formula, symmetry, method, shear modulus (VRH average) [GPa], aggregate Young's modulus Y (VRH) [GPa], ν_H, isotropic aggregate V_P [km/s], transverse elastic wave velocity in the polycrystal [km/s], elastic-constant Debye temperature T_D [K]
Ti2IrSi2, Immm, PET-OMat-S (machine-learned potential), 91.49, 234.6, 0.282, 6.275, 3.458, 465.9